OH-terminated amorphous SiO2 (4.1 OH nm⁻²), reaction [C2H3O2]* + Ru(EtCp)(NC4H4) → EtCp* + [C2H3O2]Ru(NC4H4) (Ru(EtCp)(NC4H4) = (ethylcyclopentadienyl)(pyrrolyl)ruthenium) at a full inhibitor layer of acetic acid (bound by AcOH + OH* → C2H3O2* + H2O; 3.4 per nm²), 1.45 nm² cell, gas at 10 Pa / transition-state theory on optB88-vdW//r²SCAN+rVV10 (remark: not checked against measurements; a higher saddle may lie on the way; from a constrained structure, not a true saddle; one patch of a glass that a learned potential made; the slab has a lower form; with estimated vibrations) / lg(k/s⁻¹) for the reaction starting from the adsorbed state, 250 °C -13.6
amorphous Si3N4 film surface with NH2 and NH site densities of 4.3 and 4.3 nm⁻², respectively, reaction [C2H3O2]* + HfCp2Me2 → Me* + [C2H3O2]Hf(C5H5)2Me (HfCp2Me2 = bis(cyclopentadienyl)dimethylhafnium) at a full inhibitor layer of acetic acid (bound by AcOH + NH2* → C2H3O2* + NH3; 4.3 per nm²), 1.16 nm² cell, gas at 10 Pa / transition-state theory on HSE06-D3(BJ)//r²SCAN+rVV10 (remark: not checked against measurements; from a constrained structure, not a true saddle; its edge-sharing tetrahedra may be unusually reactive; one patch of a glass that a learned potential made; other bonds change too; the slab has a lower form; the true top may be higher; with estimated vibrations) / lg(k/s⁻¹) for the reaction starting from the adsorbed state, 250 °C -14.5
OH-terminated amorphous Al2O3 (7.2 OH nm⁻²), reaction O-H* + Mo(PhEt)2 → O-Mo(PhEt)(PhEt·H)* (Mo(PhEt)2 = bis(ethylbenzene)molybdenum) at a full inhibitor layer of ethanol (bound by EtOH + OH* → C2H5O* + H2O; 5.4 per nm²), less one molecule per cell,, 1.11 nm² cell, gas at 10 Pa / transition-state theory on rev-vdW-DF2//r²SCAN+rVV10 (remark: not checked against measurements; a spectator ligand has slipped on or left its metal; an unconfirmed saddle; crowded by its periodic images; one patch of a glass that a learned potential made; the slab has a lower form; with estimated vibrations) / lg(k/s⁻¹) for the reaction starting from the adsorbed state, 250 °C -12.5